{"formula": "In3Bi3Se3S5", "sg": "P1", "xc": "DFT (r2SCAN)", "mean distance from S to its 4 nearest neighbours [Å]": 2.768}
{"formula": "Ta8Rh", "sg": "I4/mmm", "xc": "PET-OMat-S (machine-learned potential)", "bulk modulus [GPa]": 199}
{"formula": "(111) Rb2PdI6 surface", "sg": "Fm-3m", "case": "12.8 Å film", "xc": "BLYP", "electron affinity [eV]": 5.1}
{"formula": "FeMnAl2", "sg": "P4/mmm", "xc": "PBEsol+DMFT", "largest lasting moment of a d shell in the paramagnet [μB]": 2.542, "largest instantaneous moment of a d shell [μB]": 2.938}
{"formula": "trirutile-type Li2GeF6", "case": "lead substitutional on lithium, 1 in 8", "xc": "GW (G0W0 from r²SCAN)", "calculated gap between filled and empty levels [eV]": 4.084}
{"formula": "MgPt4Pd4", "sg": "I4/mmm", "case": "neutral platinum on the palladium site, 27-atom cell", "xc": "DFT (r2SCAN)", "mean outward shift of the defect site's first shell of neighbours [Å]": 0.001, "largest shift of a host atom [Å]": 0.013}
{"formula": "Y6C2NTe3", "case": "thin film exposing the (010) face, about 11 Å thick ({11-20} on the underlying hexagonal axes), with S for the outermost Te", "xc": "DFT (r2SCAN)", "density of states within about 0.2 eV of the Fermi level [states/eV per atom]": 0.452}
{"formula": "Mg5Pd", "sg": "P31m", "case": "Ni substituting for Pd, 1 in 12", "xc": "DFT (r2SCAN)", "density of states within about 0.4 eV of the Fermi level [states/eV per atom]": 0.371}